First-principles data

A substitutional Na impurity at the Y site in zircon-type YVO4 (1 in 6) was studied in HLE17, where its total magnetic moment per cell equals 2.002 μB and its maximum site-projected spin moment equals 0.260 μB.

Within r2SCAN, a neutral P interstitial in Ga4P3Sb in P3m1 (32-atom cell) is found to have a largest displacement of a host atom of 1.980 angstrom.

Ge substituting for As (4-fold site) in SrNiAs2 in C2/c (1 in 16) was studied in r2SCAN, where its electronic density of states near the Fermi level (within about 0.4 eV) equals 0.400 states/eV per atom.

A (10-10)-oriented slab of Rb2LiCrI6 (about 14 Å thick (on the ordered crystal's own axes), with Br for the outermost I) was studied in HSE03, where its calculated band gap equals 1.88 eV.

Within PBEsol, the MnFeAs(110) surface in F-43m (7.7 Å film) (remark: doubtful) is found to have a γ_surf of 1.89 J/m².

A substitutional Pt impurity at the Si site in B27 TiSi (1 in 16) was studied in r2SCAN+SOC (remark: doubtful: it includes the strain energy of another functional's geometry), where its substitutional energy equals 0.33 eV.

RhSb3Se6S2 in C2/m was studied in LAK (remark: doubtful: it includes the strain energy of another functional's geometry), where its heat of formation equals -0.20 eV atom⁻¹.

Within r2SCAN, a neutral Ni vacancy in Co2NiCuAl4 in P4/mmm (32-atom cell, from the pure elements) is found to have a formation energy of 1.46 eV.

CdMg2Zn2O5 in C2 was studied in LDA (remark: doubtful: it includes the strain energy of another functional's geometry), where its heat of formation equals -2.06 eV atom⁻¹.

Within HSE06, Mg2Zn4S5N in Cm (middle pair) is found to have a calculated largest energy gap near the Fermi level of 3.137 eV and a calculated energy gap between occupied and unoccupied states of 0.000 eV.

A substitutional Ni impurity at the Si site in tetragonal SiS2 in I-42d (1 in 8) was studied in HSE06 (remark: doubtful: it includes the strain energy of another functional's geometry), where its substitutional energy equals 3.31 eV.

Within r2SCAN, a substitutional Si impurity at the P site (site 1 of 4) in TaNb5P6 in C2 (1 in 18) is found to have a cell parameter a of 4.727 angstrom, a unit-cell parameter b of 11.45 angstrom, a unit-cell edge length c of 7.465 angstrom, an average distance from the impurity site to the 6 nearest atoms of 2.573 angstrom and a relative change in mean atomic volume of 0.339 %.

A (100) film of V3Rh7 (about 13 Å thick ({110} on the underlying cubic axes)) was studied in r2SCAN, where its workfunction equals 4.26 eV.

Within PET-OMat-S (machine-learned potential), a substitutional Lu impurity at the Pt site in PtCu3 in Pm-3m (1 in 8) is found to have a substitutional energy of 0.24 eV.

Within PBEsol, a substitutional Cd impurity at the Au site in BaAuCu in P-6m2 (1 in 8) (remark: doubtful) is found to have an electronic density of states near the Fermi level (within about 0.4 eV) of 0.436 states/eV per atom.

Fe4RuCo4Ni in Pm was studied in PBEsol+SOC (remark: doubtful), where its net magnetic moment μ equals 1.84 Bohr magnetons per atom.

the Cd5S3SeTe(100) surface in Imm2 (8.5 Å film) was studied in mBEEF, where its ionization potential equals 5.65 eV.

the Ti4MoC4(001) surface in I4/m (6.5 Å film) was studied in HSE06, where its electronic density of states near the Fermi level (within about 0.2 eV) equals 0.321 states/eV per atom.

Within r2SCAN, the Mg2Pt3Pd8(010) surface in P-1 (17.7 Å film) is found to have an electronic density of states near the Fermi level (within about 0.2 eV) of 1.181 states/eV per atom.

Within SOGGA, Bi substituting for Si in chalcopyrite MgSiP2 in I-42d (1 in 10) (remark: doubtful: the moment doesn't fit the electron count, so bands are partly filled on this k-mesh) is found to have a calculated largest energy gap near the Fermi level of 0.738 eV and a calculated energy gap between occupied and unoccupied states of 0.000 eV. Measurements on undoped MgSiP2 (chalcopyrite, I-42d) find a band gap of 2.03 eV.

A substitutional Te impurity at the Se site in a sheet of Mg2SeI2 (1 in 9) was studied in PBEsol, where its ionization potential equals 6.09 eV.

the AuAg4In(100) surface in Cmmm (8.2 Å film) was studied in r2SCAN+SOC (remark: doubtful), where its electronic density of states near the Fermi level (within about 0.2 eV) equals 0.303 states/eV per atom.

A substitutional Sb impurity at the Ge site in Mg2YCu2Ge2 in R-3m (1 in 8) was studied in HSE06, where its electronic density of states near the Fermi level (within about 0.4 eV) equals 0.189 states/eV per atom.

Within SCAN+rVV10, a substitutional Ru impurity at the Ir site (next to 6 Hf, 4 Ir and 2 Mg) in MgHf5Ir6 in C2/m (1 in 12) is found to have a substitutional energy of 0.36 eV.

Within r2SCAN, the KBS2(11-20) surface in R-3c (7.8 Å film) is found to have an ionization potential of 4.42 eV.

The (010) surface of SrLaCuSe3 in P21/m (6.2 Å film) was studied in r2SCAN, where its ionization potential equals 4.31 eV.

Within sX-LDA, YAuIn in P31m is found to have an electronic density of states near the Fermi level (within about 0.4 eV) of 0.413 states/eV per atom.

the SrCaNF(11-20) surface in R3m (7.2 Å film) was studied in HSE06, where its EA equals 1.49 eV.

the Ga3AlPAs3(11-20) surface in P3m1 (4.0 Å film) was studied in r2SCAN, where its calculated band gap equals 2.18 eV.

Within r2SCAN, the SrMg2O3(010) surface in Immm (6.2 Å film) is found to have a γ_surf of 1.11 J/m².

Within r2SCAN, the (001) surface of kullerudite (NiSe2) (7.3 Å film) is found to have a workfunction of 4.95 eV.

Within optB88-vdW, a neutral Cd-on-Te antisite (next to 2 Cd and 2 Zn) in Cd4ZnSeTe4 in I-4m2 (30-atom cell) is found to have a calculated energy gap between occupied and unoccupied states of 0.255 eV.